Within HSE06 on r2SCAN+rVV10 geometries, a 180° (10-10) domain wall in the R3c phase of LiTaO3 (X-type domain wall, biaxial strain +2% (⊥ c)) (remark: not checked against measurements) is found to have a calculated E_g (of a single domain, on the supercell's k-mesh) of 5.3 eV, a calculated E_g (with the walls, on the supercell's k-mesh) of 4.9 eV, a ΔE_v (relative to single domain) of 0.06 eV and a ΔE_CBM (vs. single domain) of -0.35 eV.
Within harmonic transition-state theory on r2SCAN+rVV10//rev-vdW-DF2, the dissociation of adsorbed MoO2I2 into adsorbed MoO2I and I on C-precovered Mo(110) (8.9 C atoms per nm²) (A = 1.12 nm²) (remark: the same calculation in rev-vdW-DF2 missed its lab check on clean surfaces' barriers; the surface itself rearranges; the layer rearranges into a higher form than its reference, and a lower one may exist; it may split as it lands; the layer has a lower arrangement that the search missed; may include a further rebuilding of the surface) is found to have a base-10 logarithm of the forward reaction rate constant in s⁻¹ at 200 °C of 9.4, a base-10 logarithm of the forward reaction rate constant in s⁻¹ at 300 °C of 10.0 and a base-10 logarithm of the forward reaction rate constant in s⁻¹ at 400 °C of 10.3.
Interstitial Cl in magnesium oxide (MgO) (using elemental reference phases for the atomic chemical potentials) was studied in r2SCAN with HSE06 band edges (remark: a lower state may be missing; the guest may have taken a host atom's site; not checked against measurements), where its formation energy with the Fermi level at midgap equals 6.85 eV and its equilibrium charge state for a mid-gap Fermi level equals 1 e.
An O atom (bonded to 3 In at 2.08 to 2.20 Å) in amorphous In2O3 (defect-free, quenched sample 3) was studied in LAK on r2SCAN geometries (remark: such values missed their lab check; a learned potential made the glass), where its nuclear quadrupole coupling constant C_Q of ¹⁷O equals 5.26 MHz.
Hf interstitial near the m-HfO2(001)/a-SiO2 interface (1.1 Å from interface 2 in a-SiO2, bonded to 5 O for q = +4 and to 6 O for q = -2) was studied in r2SCAN (remark: one site in one model; includes a wider rearrangement of the stack; the defect moves or rebonds away from this site; the same calculation in HSE06 missed its lab check), where its effective correlation energy U for defect charge q = +2 equals 1.95 eV, its effective correlation energy U for defect charge q = +1 equals -0.77 eV, its effective correlation energy U for defect charge q = 0 equals 1.98 eV and its effective correlation energy U for defect charge q = -1 equals -0.22 eV.
Within HSE06 (partly with r2SCAN force constants) + T-matrix and Boltzmann transport, substitutional Mg in germanium (Ge) (1×10²⁰ cm⁻³ of defects in the -2 charge state, neglecting phonon-carrier scattering) (remark: the same calculation in r2SCAN missed its lab check on dopants that give free carriers) is found to have a κ_L reduction at 300 K of 42 % and a defect contribution to the thermal resistivity at 300 K of 11 m K/kW.
tetragonal P42/nmc ZrO2 with Ce substituting 6.25% of the cations (coherent with the (001) plane of the polar phase at -2% biaxial strain, in its own most stable orientation, one SQS supercell (Zr30Ce2O64)) was studied in r2SCAN+rVV10, where its average Born effective charge of Ce equals 5.42 e, its average Born effective charge of Zr equals 5.50 e and its average Born effective charge of O equals -2.75 e.
A Zn atom (bonded to 4 O; 3.91 Å from the defect) at an O vacancy holding one H (charge -1; as H on metal; the missing O was bonded to 1 In and 3 Zn; nearest metals Zn at 1.9 Å, Zn at 2.0 Å, Zn at 2.1 Å, In at 2.1 Å and Zn at 3.0 Å) in indium zinc oxide (amorphous, 1 In per 3 Zn) was studied in HSE06 on r2SCAN geometries (remark: such values missed their lab check; a learned potential made the glass; it may ionize in a larger cell; metals trap two of the electrons, and in HSE06 such forms are almost never as stable as charge +1), where its C_Q(⁶⁷Zn) equals 34.4 MHz.
Within HSE06-D3(BJ)//r2SCAN+rVV10, the etch step (*O)2SiF(OH) + HF(g) + H2O(g) → (*O)SiF2(OH) + *OH + H2O(g) (HF breaking the Si-O back bond, with H2O as the proton's relay) on amorphous SiO2 with an OH coverage of 4.1 nm⁻² (Si site with initial d(Si–F) = 1.59 Å and d(Si–O) = 1.59, 1.61, 1.63 Å, 1.45 nm² supercell) (remark: not checked against measurements; a better way to the gas may need less; one patch of a glass that a learned potential made; one site of one small amorphous model; the reference surface relaxed to a lower form; the surface is metastable, as it has a lower form) is found to have a product desorption energy of 0.67 eV.
wurtzite AlN containing 20.8 at.% boron relative to total cations (single-domain, fully relaxed Al38B10N48 supercell, one special quasi-random structure) was studied in r2SCAN (remark: not checked against measurements), where its piezoelectric tensor element e33 equals 0.86 C/m², its piezoelectric tensor element e31 equals -0.32 C/m², its piezoelectric tensor element e15 equals -0.09 C/m² and its clamped-film piezoelectric coefficient e31,f equals -0.58 C/m².
The reaction Al* + F* + H2(g) → AlH* + HF(g) at a top Al atom (originally bonded to 5 F) on amorphous AlF3 (1.39 nm² cell) was studied in HSE06-D3(BJ)//r2SCAN+rVV10 (remark: not checked against measurements; one site of one small amorphous model), where its ligand-uptake reaction energy equals 1.61 eV.
A hafnium–oxygen divacancy in orthorhombic hafnium oxide (HfO2) (space group Pca2_1) (most stable configuration of each charge state) was studied in HSE06 (remark: not checked against measurements), where its lowest diagonal component of the elastic dipole tensor in its principal axes, for charge state -2 and a Fermi level at the valence band edge (positive if it swells the crystal) equals 2.3 eV, its elastic dipole P_mid (intermediate eigenvalue, positive for outward expansion of the crystal), charge -2, E_F = VBM equals 8.5 eV and its maximum eigenvalue of the elastic dipole tensor P_ij for q = -2 and E_F = E_VBM (positive = expansive) equals 15.5 eV.
Within LAK on r2SCAN geometries, an In atom (bonded to 5 O at 2.05 to 2.25 Å) in amorphous mixed oxide of indium, gallium and zinc in the atomic proportions 1:3:6 (defect-free quenched configuration #2) (remark: such values missed their lab check, which had only other elements; a learned potential made the glass; the sign means little, as η is near 1) is found to have a C_Q (e²qQ/h) of ¹¹⁵In of -175 MHz.
Within optB86b-vdW on r2SCAN geometries, a Pd dopant on a Ni site in orthorhombic nickel monosilicide (NiSi) (space group Pnma) (remark: not checked against measurements) is found to have a heat of solution of palladium (references: bulk Pd and bulk Ni) of 0.22 eV.
Within ωB97M-V//ωB97X-D3(BJ), the gas-phase dissociation MoO(Me-amd)2⁻ → MoO(Me-amd) + Me-amd⁻ (Me-amd: N,N'-dimethylacetamidinato) (remark: not checked against measurements; the ion is at best metastable; a dipole-bound anion wouldn't show in this basis) is found to have a ΔE_diss(0 K) of 2.35 eV.
the aqueous cleavage of the Si-O bond of Si(CH3)3-OSi(OH)3 (a cluster model of a silylated oxide or low-k film) by H3PO4 with H3O⁺ (3 extra explicit H2O, [preassociated etchant] = 1 M, direct route, no adduct) was studied in r2SCAN-D4/SMD//B3LYP-D4 (remark: this method missed its lab check; the change with temperature is unreliable), where its log10 of the Eyring rate constant per bond (s⁻¹) at 80 °C and 1 M preassociated etchant equals -3.4 and its log10 of the Eyring rate constant per bond (s⁻¹) at 160 °C and 1 M preassociated etchant equals -2.2.